{"formula": "wurtzite GaN", "sg": "P63mc", "case": "Rh on Ga's site, charge -1, spin 3/2, about C3v symmetry, nucleus: Ga with 4 N at 1.95 Å, 5.19 Å from the atom with the most spin", "xc": "DD-PBE0 on HSE06 geometries", "quadrupole coupling eQVzz/h of ⁶⁹Ga [MHz]": -0.47, "net spin on the atom (in its Voronoi cell) [electrons]": 0.003}
{"formula": "β-Ga2O3", "sg": "C2/m", "case": "Tc on Ga's site, charge +3, spin 1/2, on the Ga site with 4 O at a mean 1.84 Å, about Cs symmetry, nucleus: Ga with 6 O at 1.87 to 2.18 Å, 3.35 Å from the atom with the most spin", "xc": "PBEsol on HSE06 geometries", "quadrupole coupling eQVzz/h of ⁶⁹Ga [MHz]": 7.81, "net spin on the atom (in its Voronoi cell) [electrons]": 0.003}